Simulation summary

SnLi$_{2}$MgTe$_{4}$ in I-4, under 2 GPa pressure / r2SCAN meta-GGA / lowest optical-branch frequency at the BZ center (negative for an imaginary mode): 39.90 1/cm
WZn$_{2}$CaO$_{6}$ in R3 / r2SCAN+D3(BJ) / lowest optical-branch frequency at the BZ center (negative for an imaginary mode): 76.16 1/cm / relative permittivity ε$_{r}$ (electronic contribution, averaged over directions): 4.506 / zero-frequency electronic refractive index (directional average): 2.123 / Δn (n$_{e}$ − n$_{o}$): -0.050
ordered WAl$_{0.5}$Ga$_{0.5}$S$_{4}$ in Cm / DFT (PBEsol) / lowest optical-branch frequency at the BZ center (negative for an imaginary mode): 87.61 1/cm
Be3MgSeTe3 in R3m / HSE06 hybrid DFT / lowest optical-branch frequency at the BZ center (negative for an imaginary mode): 39.04 1/cm